Calculated properties

crystal, case, method, remark, smallest-magnitude principal value of the ²⁹Si hyperfine tensor [MHz], ²⁹Si hyperfine parameter A2 (principal values ordered by magnitude) [MHz], ²⁹Si principal hyperfine coupling constant of largest magnitude [MHz]
Si, "H interstitial neighboring Pt on a lattice site, charge 0, spin 1/2, about Cs symmetry, nucleus: Si with 4 Si at 2.35 to 2.36 Å, 5.94 Å from the atom with the most spin, mean of 2 alike", hybrid DFT (HSE06), the isotropic part lacks core polarization, -16.0, -16.6, -29.5